DFT results

When (cyclopentadienyl)tris(dimethylamido)hafnium adsorbed on a full inhibitor layer of benzenethiol (bound by PhSH → C6H5S* + ½ H2; 1.9 per nm²), less one molecule per cell, on pristine Ru(0001) (in-plane cell area 1.57 nm²) is calculated with r2SCAN+rVV10 (remark: the inhibitors move aside, over an unknown barrier), the shortest distance from the molecule's N to the surface's Ru is 2.21 Å, the shortest distance from the molecule's Hf to the surface's Ru is 2.91 Å, the height of the precursor's Hf above the undisturbed layer's top heavy atom is 0.5 Å and the net Bader charge of the adsorbed molecule is 0.02 e.